First-principles data

non-crystalline Ga-Zn oxide of metal composition Ga:Zn = 2:1, O atom (bonded to 3 Ga; 3.95 Å from the defect) at an O vacancy holding two H (charge +2; as one H on metal and a hydroxyl; the missing O was bonded to 2 Ga and 1 Zn; nearest metals Zn at 1.7 Å, Ga at 1.8 Å, Ga at 3.1 Å, Ga at 3.3 Å and Ga at 3.3 Å)
functional: r2SCAN
remark: such values missed their lab check; a learned potential made the glass; includes a lasting rearrangement of the glass
¹⁷O quadrupole coupling C_Q (eQV_zz/h): 5.26 MHz
quadrupolar asymmetry: 0.44